DFT results

Calculations on Mn at the coincidence interface of Cu(111) with two sheets of 2H-MoS2 (most stable site, one solute atom per 1.04 nm², matched at 19:12 surface cells, rotated by 6.6°, MoS2 strained by -0.2% and -0.2%) with r2SCAN+rVV10 (remark: an idealized interface, with no sites tried inside the MoS2) yield a shortest Mn-Cu distance from the solute of 2.54 Å, a Bader charge of the Mn solute of 0.71 e, a Hirshfeld magnetic moment of the Mn solute of 3.83 μB and a Voronoi volume of the Mn solute of 11.8 Å³.